Computed values

Within PBEsol on HSE06 geometries, the (S_O–Cuᵢ) defect complex in monoclinic HfO₂ [P2₁/c, No. 14] (charge 0, spin 1/2, on the O site with 3 Hf at a mean 2.08 Å, about C1 symmetry, nucleus: S with 1 Cu at 2.20 Å and 3 Hf at 2.42 to 2.54 Å, part of the defect, 2.2 Å from the atom with the most spin) (remark: this charge is never the stable one; the isotropic part lacks core polarization) is found to have a ³³S hfcc a_iso of 3.31 MHz and an anisotropic ³³S hyperfine parameter b (A∥ = a + 2b) of 0.98 MHz.

S on N's site next to a vacancy of Ga in wurtzite GaN [P63mc] (charge +1, spin 3/2, about C3v symmetry, nucleus: S with 3 Ga at 2.29 Å, part of the defect, 3.04 Å from the atom with the most spin) was studied in PBEsol on HSE06 geometries (remark: the ground state is unsure; the isotropic part lacks core polarization), where its ³³S hfcc a_iso equals 25.3 MHz and its anisotropic ³³S hyperfine parameter b (A∥ = a + 2b) equals 2.85 MHz.

Within PBEsol on HSE06 geometries, the (S_As–V_Ga) defect complex in cubic GaAs (charge -1, spin 1/2, about Cs symmetry, nucleus: S with 3 Ga at 2.37 Å, part of the defect, 3.93 Å from the atom with the most spin) (remark: the isotropic part lacks core polarization) is found to have a ³³S hfcc a_iso of -0.15 MHz and an anisotropic ³³S hyperfine parameter b (A∥ = a + 2b) of 0.46 MHz.

C on Ge's site next to S on Ge's site in diamond-cubic Ge [Fd-3m] (at the measured lattice, charge +1, spin 1/2, about C3v symmetry, nucleus: S with 3 Ge at 2.40 Å, part of the defect, 3.29 Å from the atom with the most spin) was studied in r2SCAN on HSE06 geometries (remark: the isotropic part lacks core polarization), where its ³³S hfcc a_iso equals 28.6 MHz and its anisotropic ³³S hyperfine parameter b (A∥ = a + 2b) equals 1.36 MHz.

The (Li_Ga–S_O) defect complex in monoclinic Ga₂O₃ (charge -1, spin 1/2, on the Ga site with 4 O at a mean 1.84 Å and the O site with 3 Ga at a mean 1.91 Å, about Cs symmetry, nucleus: S with 2 Ga at 2.30 Å and 1 Li at 2.37 Å, part of the defect and with the most spin) was studied in HSE (remark: this charge is never the stable one; the isotropic part lacks core polarization), where its ³³S hfcc a_iso equals 14.8 MHz and its anisotropic ³³S hyperfine parameter b (A∥ = a + 2b) equals 75.5 MHz.